DFT results

PBE+D3(BJ) gives hexagonal ordered AlSe0.5S0.5 (P-6m2, hexagonal) (+3% biaxial strain in the (0001) plane) a m_h* (harmonic average over directions) of 0.488 m_e, an E_strained − E_unstrained of 14.89 meV per atom and an average in-plane stress (tensile positive) of 3.361 GPa.

PBE+U gives monoclinic Li4Fe2OF8 (Cc, monoclinic) a maximum spin magnetic moment on a single atom of 4.340 μ_B.

DFT (LDA) predicts that BiCoO3 (R3c) (+1% biaxial strain in the (0001) plane) has a mean atomic volume of 10.8 Å^3/atom.

DFT-PBE gives trigonal Li3Au5 (P3m1, trigonal) an E_f of -0.22 eV/atom.

DFT (LDA) gives orthorhombic SnHfSi2O8 (Pmmm, orthorhombic) a mean atomic volume of 9.8 Å^3/atom.

PET-OMAD-S+D3(BJ) (machine-learned potential) gives orthorhombic Mg2Cd2SeTe3 (Fmm2, orthorhombic) (+2.4% biaxial strain in the (001) plane, other dimensions held) an E_strained − E_unstrained of 9.621 meV per atom and an average in-plane stress (tensile positive) of 1.989 GPa.

PBE+U predicts that monoclinic CaV2F10 (C2, monoclinic) has a mean atomic volume of 16.1 Å^3/atom.

HSEsol gives wurtzite Si0.5Ge0.5 (P63mc, hexagonal) a calculated direct gap E_g,dir of 0.976 eV.